According to HSE06, NiRhIO6 [P-31c] has a calculated energy band gap of 2.62 eV.